First-principles data

* post-reactive complex in the gas-phase reaction of Co(CH$_2$CHCH$_2$)(CO)$_3$ with HCl to give CoCl(CO)$_3$ and CH$_3$CHCH$_2$, S = 0: PW6B95-D3(BJ)//ωB97X-D3(BJ) (remark: not checked against measurements) ΔH_298 with respect to the isolated reactants -69.1 kJ mol⁻¹
* intermediate of the gas-phase ligand exchange Al(N(CH3)2)3 + AlH3 → AlH(N(CH3)2)2 + AlH2(N(CH3)2), spin singlet, original and newly formed bonds coexisting: PW6B95-D3(BJ)//ωB97X-D3(BJ) (remark: not checked against measurements) ΔH_298 with respect to the isolated reactants -174.1 kJ mol⁻¹
* the reactant complex of the gas-phase protolysis RhCl(CO)2 + (CH3)3CNH2 → Rh((CH3)3CNH)(CO)2 + HCl, singlet: ωB97M-V//ωB97X-D3(BJ) (remark: not checked against measurements) ΔH_298 with respect to the isolated reactants -170.6 kJ mol⁻¹
* reactant complex of the gas-phase reaction Hf(CH3)2Cp2 + HOSiH2OSiH2OH → Hf(OSiH2OSiH2OH)(CH3)Cp2 + CH4, singlet; second reactant: a molecular model of a pair of neighbouring silanols; surface modeled: silica: r²SCAN-D4//ωB97X-D3(BJ) (remark: not checked against measurements) ΔH_298 with respect to the isolated reactants -27.2 kJ mol⁻¹
* the reactant complex of the gas-phase protolysis RhCl(CO)2 + CH3OH → Rh(CH3O)(CO)2 + HCl, singlet: r²SCAN-D4//ωB97X-D3(BJ) (remark: not checked against measurements) ΔH_298 with respect to the isolated reactants -120.3 kJ mol⁻¹
* exit-channel complex of the gas-phase TiCl$_4$ + AlI$_3$ → TiCl$_3$I + AlClI$_2$ ligand exchange, S = 0: PBE0-D3(BJ)//ωB97X-D3(BJ) (remark: not checked against measurements) ΔH_298 with respect to the isolated reactants -56.1 kJ mol⁻¹
* the reactant complex of the gas-phase ligand exchange Rh(cod)Cp + AlH3 → RhH(cod) + AlH2Cp, singlet; cod: 1,5-cyclooctadiene: PBE0-D3(BJ)//ωB97X-D3(BJ) (remark: not checked against measurements) ΔH_298 with respect to the isolated reactants -55.2 kJ mol⁻¹
* intermediate of the gas-phase reaction HfCpCl3 + Si(NH2)4 → Hf(NH2)Cl3 + Si(NH2)3(cyclo[CHCHCHCHCH]), singlet, with both the old and the new bonds; second reactant: a molecular model of an amino group; surface modeled: silicon nitride: PBE0-D3(BJ)//ωB97X-D3(BJ) (remark: not checked against measurements) ΔH_298 with respect to the isolated reactants 62.7 kJ mol⁻¹
* intermediate in the gas-phase protonolysis reaction IrF$_6$ + HCl → IrClF$_5$ + HF, quartet, whose only reacting bonds are the old Ir-F and the new H-F: ωB97M-V//ωB97X-D3(BJ) (remark: not checked against measurements; strong spin-orbit coupling is left out) ΔH_298 with respect to the isolated reactants 35.9 kJ mol⁻¹
* exit-channel complex of the gas-phase Hf(CH$_3$O)$_4$ + AlH$_3$ → HfH(CH$_3$O)$_3$ + AlH$_2$(CH$_3$O) ligand exchange, S = 0: PW6B95-D3(BJ)//ωB97X-D3(BJ) (remark: not checked against measurements) ΔH_298 with respect to the isolated reactants -173.5 kJ mol⁻¹
* entrance complex for the In(CH$_2$)(CH$_3$)$_2$ + HCl abstraction channel of the gas-phase Cl + In(CH$_3$)$_3$ reaction, doublet state: ωB97M-V//ωB97X-D3(BJ) (remark: not checked against measurements) ΔH_298 with respect to the isolated reactants -179.0 kJ mol⁻¹
* intermediate formed when H$_2$ oxidatively adds to Ni(CO)$_3$ in the gas phase to afford NiH$_2$(CO)$_3$, spin singlet, original and newly formed bonds coexisting: ωB97M-V//ωB97X-D3(BJ) (ωB97X-V for some structures) (remark: not checked against measurements) ΔH_298 with respect to the isolated reactants -20.7 kJ mol⁻¹
* reactant complex for gas-phase abstraction from MoF$_6$ by SiCl$_3$ to give MoF$_5$ and SiCl$_3$F, doublet state: PW6B95-D3(BJ)//ωB97X-D3(BJ) (remark: not checked against measurements) ΔH_298 with respect to the isolated reactants -9.0 kJ mol⁻¹
* pre-reactive complex for HfI$_4$ + Si(NH$_2$)(OSiH$_3$)$_3$ → Hf(NHSi(OSiH$_3$)$_3$)I3 + HI (gas phase), singlet; second reactant: a molecular model of an amino group on oxide; surface modeled: silicon oxynitride: PBE0-D3(BJ)//ωB97X-D3(BJ) (remark: not checked against measurements) ΔH_298 with respect to the isolated reactants -119.5 kJ mol⁻¹
* reactant complex of the gas-phase reaction Ru(C6H6)(chd) + Si(O)(OSiH3)3 → Ru(cyclo[CH2CHCHCHCHCH])(C6H6) + Si(OH)(OSiH3)3, doublet; second reactant: a molecular model of a non-bridging oxygen, which is an Si-O radical; surface modeled: silica; chd: 1,3-cyclohexadiene: PBE0-D3(BJ)//ωB97X-D3(BJ) (remark: not checked against measurements) ΔH_298 with respect to the isolated reactants -199.1 kJ mol⁻¹
* reaction intermediate of TiBr$_4$ + AlH(CH$_3$)$_2$ → TiHBr$_3$ + Al(CH$_3$)$_2$Br (ligand exchange, gas phase), spin singlet, original and newly formed bonds coexisting: ωB97M-V//ωB97X-D3(BJ) (remark: not checked against measurements) ΔH_298 with respect to the isolated reactants -81.6 kJ mol⁻¹
* product complex of the gas-phase ligand exchange TiCpCl3 + AlH3 → TiHCpCl2 + AlH2Cl, S = 0: r²SCAN-D4//ωB97X-D3(BJ) (remark: not checked against measurements) ΔH_298 with respect to the isolated reactants -125.9 kJ mol⁻¹
* reactant complex of the gas-phase abstraction Ni(tmeda)Cl2 + H → Ni(tmeda)Cl + HCl, doublet; tmeda: tetramethylethylenediamine: PW6B95-D3(BJ)//ωB97X-D3(BJ) (remark: not checked against measurements) ΔH_298 with respect to the isolated reactants -103.4 kJ mol⁻¹
* post-reaction complex of the silylation HfCl$_4$ + SiHCl$_3$ → Hf(SiCl$_3$)Cl$_3$ + HCl in the gas phase, S = 0: ωB97M-V//ωB97X-D3(BJ) (remark: not checked against measurements) ΔH_298 with respect to the isolated reactants 160.7 kJ mol⁻¹
* pre-reaction complex for the gas-phase abstraction reaction RuCl2(CO)3 + H → RuCl(CO)3 + HCl, in the doublet electronic state: PBE0-D3(BJ)//ωB97X-D3(BJ) (remark: not checked against measurements) ΔH_298 with respect to the isolated reactants -119.9 kJ mol⁻¹
* reactant complex of the gas-phase ligand exchange Ni(CH2CHCH2)Cp + AlH3 → NiH(CH2CHCH2) + AlH2Cp, S = 0: PW6B95-D3(BJ)//ωB97X-D3(BJ) (remark: not checked against measurements) ΔH_298 with respect to the isolated reactants -49.3 kJ mol⁻¹
* product complex of the gas-phase protolysis Ir(EtCp)(chd) + CH3OH → Ir(CH3O)(chd) + EtCpH, singlet; EtCpH: 1-ethylcyclopentadiene, chd: 1,3-cyclohexadiene: ωB97M-V//ωB97X-D3(BJ) (remark: not checked against measurements) ΔH_298 with respect to the isolated reactants 90.6 kJ mol⁻¹
* product complex of the gas-phase silylation Ni(CH2CHCH2)Cp + SiH4 → Ni(SiH3)Cp + CH3CHCH2, S = 0: PBE0-D3(BJ)//ωB97X-D3(BJ) (remark: not checked against measurements) ΔH_298 with respect to the isolated reactants -70.5 kJ mol⁻¹
* reactant complex (RC) of the protolysis WOF$_4$(g) + HCOOH(g) → WO(HCOO)F$_3$(g) + HF(g), S = 0: PW6B95-D3(BJ)//ωB97X-D3(BJ) (remark: not checked against measurements) ΔH_298 with respect to the isolated reactants -82.0 kJ mol⁻¹